Computed values

[hybrid DFT (HSE06)] zinc-blende GaP in F-43m, interstitial B, charge +1 (remark: from a small supercell, whose images affect the defect strongly): B–P distance to the 2 nearest P neighbors = 1.88 Å, harmonic boron–phosphorus stretch constant for the 2 closest phosphorus atoms = 13.6 eV/Å², nearest-neighbor B–Ga distance = 1.96 Å, spring constant for stretching between boron and the closest gallium atom = 14.5 eV/Å²